Calculations on an O atom (bonded to 3 Ga at 1.80 to 1.99 Å) in amorphous phase of InGaZnO₄ (270 K/ps quench) (melt-quench model no. 7, without defects) with HSE06 on r2SCAN geometries (remark: such values missed their lab check; a learned potential made the glass) yield an electric quadrupole coupling constant C_Q of the O-17 nucleus of 4.66 MHz.